With PBEsol on HSE06 geometries, we obtain for the tantalum interstitial in monoclinic HfO2 [P2_1/c] (charge 0, spin 1/2, about C1 symmetry, nucleus: Hf with 7 O at 2.07 to 2.30 Å and 1 Ta at 2.60 Å, 2.6 Å from the atom with the most spin) (remark: hardly checked against measurements for such a metal; the orbital term is left out, and may be large; the isotropic part lacks core polarization) a ¹⁷⁷Hf Fermi contact hyperfine interaction of -5.30 MHz and a dipolar ¹⁷⁷Hf hyperfine coupling constant T (A∥ = a_iso + 2T) of 3.31 MHz.

With HSE06 on r2SCAN geometries, we obtain for an O atom (bonded to 2 In and 1 Zn at 1.92 to 2.12 Å) in a-InGaZnO4 cooled at a rate of 270 × 10¹² K/s (defect-free, quenched sample 6) (remark: such values missed their lab check; a learned potential made the glass) a ¹⁷O quadrupole coupling C_Q (eQV_zz/h) of 3.31 MHz.

With a collision-limit estimate on r2SCAN-D4//PBE0-D3(BJ), we obtain for the gas-phase reaction Fe(vtms)(CO)4 → Fe(vtms)(CO)3 + CO (vtms: vinyltrimethylsilane) (remark: not checked against measurements; a ground state's spin is unsure) a common logarithm of an upper bound on the high-pressure-limit rate constant in s⁻¹ at 200 °C of 1.5, a common logarithm of an upper bound on the high-pressure-limit rate constant in s⁻¹ at 300 °C of 4.3 and a common logarithm of an upper bound on the high-pressure-limit rate constant in s⁻¹ at 400 °C of 6.3.

Calculations on polar Pca2₁ Hf0.5Zr0.5O2 containing Ca on 9.38% of cation sites together with compensating O-site vacancies on 4.69% of O sites (stress-free, one quasi-random Zr15Hf14Ca3O61 cell, lowest unconstrained path found for polarization reversal in 32 formula units) with HSE06 on r2SCAN+rVV10 geometries (remark: not checked against measurements; a more distorted form of the stress-free polar phase is lower) yield an energy barrier for polarization reversal of 0.1 meV per formula unit.

With RPBE//rev-vdW-DF2, we obtain for TiCl2(ad) + H(ad) → TiCl(ad) + HCl(ad) on TiSi2(021) (C49 phase, Si termination, a < c < b) (remark: only an estimate, as no saddle converged) an activation energy relative to the separately adsorbed reactants of 1.00 eV.

With ωB97M-V//ωB97X-D3(BJ), we obtain for the gas-phase dissociative ionization e⁻ + CuH(dmap) → CuH + dmap⁺ (rearranged) + 2 e⁻ (dmap: 1-dimethylamino-2-propoxo) (remark: not checked against measurements) a 0 K thermochemical limit for the reaction of 7.43 eV.

Calculations on an N atom (in C8H24N4Ta; bonded to 2 C and Ta, and to Mo of the surface; one of 3 alike) of the adsorbed product of the step Ta(NMe2)5 → Ta(NMe2)4* + NMe2* on bare Mo(110) (coverage 0.89 per nm²) with r2SCAN+rVV10 (remark: the product may have lower forms) yield a r(N-C) of 1.47 angstrom, a r(N-Ta) of 2.08 angstrom, a length of the N-Mo bond to the substrate of 2.31 angstrom and a vertical position with respect to the top non-H surface atom prior to adsorption of 2.4 angstrom.

Calculations on scission of SiCl2I2* into SiClI2* and Cl* on the (011) face of PtSi terminated by Si (axes b < a < c) with rev-vdW-DF2 (remark: not checked against measurements; a pose with a barely broken bond is lower; a bond is so stretched that an adsorbate may be little more than its pieces) yield a reaction energy E_rxn, non-interacting separate adsorbates of -1.88 eV.